DFT results

We ran r²SCAN on the (001) surface of erbium cobalt silicide Er₃CoSi₃ in C2/m, No. 12 (terminated by ErSi over ErSi) and found that its work function is 3.1 eV. We ran r2SCAN with HSE06 band edges on antisite Nd on the Na sublattice in Ruddlesden–Popper TiNdNaO₄ in P4/nmm, No. 129 (under the most favorable growth conditions for the defect) (remark: further charges may be stable; The perfect crystal gains by a distortion that a defect or a carrier set off in another calculation, so it is probably unstable at 0 K, and these numbers are for the undistorted form) and found that its defect formation energy with E_F halfway between the VBM and CBM is -3.06 eV. We ran r2SCAN+rVV10 on the (001) surface of BaPd2Se4 in P21/m (ending in BaSe over Se, from the bulk band edges) and found that its ionisation energy is 3.6 eV. When a N atom occupying a Se lattice site in lithium terbium selenide LiTbSe₂ in R3̄m, No. 166 is calculated with r2SCAN with HSE06 band edges (remark: further charges may be stable), the N_unpaired (q = 0) is 1 and the N_unpaired (q = -1) is 0.00.